First-principles data

| Crystal | Space group | Case | experiment | Method | Remark | Result |
|---|---|---|---|---|---|---|
| Al(CH<sub>3</sub>)* on Mo(321) | - | surface cell area 1.11 nm² | - | optB88-vdW//rev-vdW-DF2 | not checked against measurements | ΔE<sub>f</sub> per adsorbate at 10.8 nm^-2 vs. Al(s), CH<sub>4</sub>(g), H<sub>2</sub>(g), mean -0.66 eV; ΔE<sub>f</sub> per adsorbate at 11.7 nm^-2 vs. Al(s), CH<sub>4</sub>(g), H<sub>2</sub>(g), mean -0.49 eV; ΔE<sub>f</sub> per adsorbate at 12.6 nm^-2 vs. Al(s), CH<sub>4</sub>(g), H<sub>2</sub>(g), mean -0.32 eV |
| amorphous In-Ga-Zn oxide (In:Ga:Zn = 2:1:2) | - | In atom (bonded to 5 O; to 6 O without the defect; 2.60 Å from the defect) at an O vacancy holding two H (charge 0; as two H on metals; the missing O was bonded to 2 In, 1 Ga and 1 Zn; nearest metals Zn at 1.9 Å, In at 2.2 Å, Ga at 2.3 Å, In at 2.6 Å and Zn at 3.1 Å) | - | DFT (r2SCAN) | such values missed their lab check, which had only other elements; a learned potential made the glass; includes a lasting rearrangement of the glass | ¹¹⁵In C_Q 162 MHz; EFG asymmetry parameter η 0.87 |
| reactant complex (RC) of the protolysis AlF<sub>3</sub>(g) + CH<sub>3</sub>OH(g) → Al(CH<sub>3</sub>O)F<sub>2</sub>(g) + HF(g) | - | multiplicity = 1 | - | ωB97M-V//ωB97X-D3(BJ) | not checked against measurements | ΔH(298 K) relative to separated reactants -140.6 kJ/mol |
| amorphous In-Ga-Zn oxide (In:Ga:Zn = 2:1:1) | - | O atom (bonded to 1 In and 2 Ga; 2.77 Å from the defect) at interstitial H (charge +1; as a hydroxyl; nearest metals Ga at 2.3 Å, In at 2.4 Å, Ga at 2.5 Å, Ga at 2.8 Å and In at 3.0 Å) | - | DFT (r2SCAN) | such values missed their lab check; a learned potential made the glass | ¹⁷O quadrupole coupling constant (C_Q) 4.75 MHz; EFG asymmetry parameter η 0.74 |
| Al in place of one Rh atom in the top plane of the stepped Rh(211) surface | - | - | - | BEEF-vdW on rescaled rev-vdW-DF2 geometries | the same calculation in rev-vdW-DF2 missed its lab check on pure metals | substitutional formation energy E<sub>form</sub> (Al supplied by solid aluminum, Rh removed to solid rhodium) -2.08 eV; solute segregation energy (zero at the corresponding site 4.5 Å deep, negative where this site is more stable) -0.37 eV |
| TaSi<sub>2</sub> | P6<sub>4</sub>22 | (11-20)-oriented surface, outer planes as cut: Si2/Ta2Si2/TaSi2/Si2 at depths of 0.0/0.1/1.3/2.4 Å | TaSi2 (P6222): work function 4.71 eV (298 K) | r2SCAN+rVV10//rev-vdW-DF2 | not checked against measurements | work function Φ 4.27 eV |
| ZnInGaO4 | R3m | Cr on Ga's site, ordered model, charge +1, 2 unpaired electrons, no free-carrier scattering, 1e20 defects/cm³ | - | r2SCAN + T-matrix and Boltzmann transport | this method missed its lab check on dopants that give free carriers; the defect's scattering is probably a little low; leaves out scattering by the defect's spin or reorientation; the real, disordered material conducts heat much less well | mean phonon scattering rate at 0.5 THz due solely to defect-induced IFC changes 0.0047 ns⁻¹; mean phonon scattering rate at 1 THz due solely to defect-induced IFC changes 0.061 ns⁻¹; mean phonon scattering rate at 1.5 THz due solely to defect-induced IFC changes 0.29 ns⁻¹; mean phonon scattering rate at 2 THz due solely to defect-induced IFC changes 1.1 ns⁻¹; mean phonon scattering rate at 3 THz due solely to defect-induced IFC changes 19 ns⁻¹; mean phonon scattering rate at 4 THz due solely to defect-induced IFC changes 17 ns⁻¹ |
| amorphous In-Zn-O with In:Zn = 1:5 | - | Zn atom (bonded to 4 O; 3.39 Å from the defect) at interstitial H (charge -1; as a hydroxyl; nearest metals In at 2.3 Å, Zn at 2.4 Å, Zn at 2.5 Å, Zn at 2.5 Å and Zn at 2.6 Å) | - | LAK on r2SCAN geometries | such values missed their lab check; a learned potential made the glass; metals trap two of the electrons, and in HSE06 such forms are almost never as stable as charge +1; the sign means little, as η is near 1 | ⁶⁷Zn C_Q 24.5 MHz |
| SrPdAs | P6<sub>3</sub>/mmc | r2SCAN lattice parameters and atomic positions | - | r2SCAN + SOC + Boltzmann transport with a constant mean free path | the same calculation in r2SCAN missed its lab check; so anisotropic that a polycrystal's value can lie far from the mean | low-field Hall coefficient R<sub>0</sub> for H ∥ a at T = 295 K 9.09 ×10⁻¹⁰ m³/C; low-field ordinary Hall coefficient R<sub>H</sub> at 295 K for B ∥ c 4.87 ×10⁻¹⁰ m³/C; ordinary Hall effect (OHE) coefficient averaged over orientations at 295 K (weak field, negative for electrons) 7.68 ×10⁻¹⁰ m³/C |
| alpha-Al<sub>2</sub>O<sub>3</sub> | R-3c | Hf at the Al position, overall spin moment 1 μB when the defect charge is 0, 0 μB when it is -1 | - | DD-r2SCAN | - | mass-weighted structural difference ΔQ = (Σ m<sub>i</sub> ΔR_i²)^½ between charge states 0 and -1 5.32 amu^½ Å; max. atomic displacement, 0/-1 0.92 Å |
| monoclinic HfO<sub>2</sub> | - | vacant Hf site, charge -1, spin 1/2, about C1 symmetry, nucleus: Hf with 7 O at 2.04 to 2.36 Å, 3.3 Å from the atom with the most spin | - | PBEsol on HSE06 geometries | the state is in doubt; the isotropic part lacks core polarization | ¹⁷⁷Hf Fermi contact hyperfine interaction -3.69 MHz; ¹⁷⁷Hf anisotropic hyperfine parameter b (A∥ = a + 2b) 0.19 MHz |
| Mg3Cd | P63/mmc | r2SCAN structure | - | HSE06 + Boltzmann transport with a constant mean free path | the same calculation in r2SCAN missed its lab check | low-field Hall coefficient R<sub>0</sub> for H ∥ a at T = 295 K 1.76 ×10⁻¹⁰ m³/C; low-field ordinary Hall coefficient R<sub>H</sub> at 295 K for B ∥ c 2.65 ×10⁻¹⁰ m³/C; ordinary Hall effect (OHE) coefficient averaged over orientations at 295 K (weak field, negative for electrons) 2.06 ×10⁻¹⁰ m³/C |
| the gas-phase ion-pair formation e⁻ + BH(CO) → BH⁻ + CO⁺ + e⁻ | - | - | - | CCSD(T)//ωB97X-D3(BJ) | not checked against measurements | thermochemical threshold at 0 K 15.49 eV |
| the reaction Mo(OH)* → Mo* + OH* on Si-terminated Mo5Si3(110) | - | - | - | harmonic transition-state theory on rev-vdW-DF2 | this method missed its lab check on barriers; an earlier saddle may be higher | base-10 logarithm of the forward reaction rate constant in s⁻¹ at 200 °C 2.3; base-10 logarithm of the forward reaction rate constant in s⁻¹ at 300 °C 4.0; base-10 logarithm of the forward reaction rate constant in s⁻¹ at 400 °C 5.3; base-10 logarithm of the per-site reverse rate constant in s⁻¹ at 300 °C and unit coverages 11.3 |
| the gas-phase dissociative ionization e⁻ + MoMeF5 → MoF5 + CH3⁺ + 2 e⁻ | - | - | - | CCSD(T)//ωB97X-D3(BJ) | not checked against measurements; some of this molecule's thresholds have a large triples correction | thermochemical threshold at 0 K 10.90 eV |
| Ti2Rh6B | Fm-3m | r2SCAN structure | - | LAK + Boltzmann transport with a constant relaxation time | the same calculation in r2SCAN missed its lab check on Hall coefficients for a constant mean free path | low-field ordinary Hall constant at 295 K (positive if hole-like) 3.09 ×10⁻¹⁰ m³/C |